Simulation summary

| compound | symmetry | system | method | remark | net spin moment of the cell [μB] | largest spin moment on one atom [μB] |
|---|---|---|---|---|---|---|
| monoclinic CaBaGeS4 | P21/m, monoclinic | Cl on the S site (site 1 of 3), 1 in 16 | DFT-LDA | - | 1 | 0.239 |
| monoclinic Al2Ga6P3As5 | Pm, monoclinic | neutral As vacancy defect (site 2 of 5), 32-atom cell | GGA-PBEsol | doubtful | 0.481 | 0.073 |
| Sr2PbO4-type cadmium orthostannate | - | Li on the Cd site, 1 in 8 | r²SCAN+rVV10 | - | 1 | 0.184 |
| B-tantala | C2/c, monoclinic | Ga on the Ta site, 8.33% Ga | TM | - | 1.999 | 0.663 |
| orthorhombic Al2PAs | Pca21, orthorhombic | neutral P vacancy defect, 32-atom cell | r2SCAN meta-GGA | - | 1 | 0.128 |
| Zn4STe3 | P3m1 | Au substituting for Zn (site 4 of 4), 1 in 16 | DFT-LDA | doubtful | 0.000 | 0.000 |
| trigonal Zn3BeTe4 | P3m1, trigonal | Cl on the Te site (site 3 of 4), 1 in 16 | mTASK | - | 1 | 0.132 |
| orthorhombic HgNa2Br4 | Cmmm, orthorhombic | neutral Hg antisite on the Na site, 28-atom cell | GGA-PBEsol | - | 0.924 | 0.373 |
| hexagonal chromium disilicide | - | Cd on the Si site, 1 in 18 | AM05 | - | 0.001 | 0.000 |
| TlCu2InCl6 | R-3 | Pb substituting for In, 1 in 4 | GGA-PBEsol | - | 1 | 0.091 |
| Mn2Cr3AlSe8 | R-3m | As substituting for Se (next to 3 Cr and 1 Mn), 1 in 16 | r2SCAN meta-GGA | - | 37 | 4.346 |
| monoclinic Al2FeLiO6 | C2/m, monoclinic | Co on the Fe site, 1 in 5 | r2SCAN meta-GGA | not the ground state; doubtful: the cell isn't fully relaxed | 14 | 2.563 |